1. SnSb (Pmna): AM05 DOS near E_F (about ±0.4 eV) 0.486 states/eV per atom